DFT results

crystal & symmetry & system & functional & E$_{vac}$ − E$_{CBM}$ [eV] & experimental value \\
\hline
ordered InP$_{0.6}$Sb$_{0.4}$ & Imm2 & (100) surface plane, 8.6-Å-thick slab & r²SCAN & 3.79 & - \\
γ-SnF$_2$ & P4$_1$2$_1$2 & (001) surface plane, 10.3-Å-thick slab & GGA-PBEsol & 2.64 & - \\
wurtzite ZnSe & P6$_3$mc & (10$\bar{1}$0) surface plane, 13.8-Å-thick slab & HSE06@PBE & 3.69 & ZnSe (F-43m): electron affinity = 4.09 eV (approximate value) \\
TlTaS3 & Pnma & (010) surface, 5.2 Å film & HSE06@PBE & 4.50 & - \\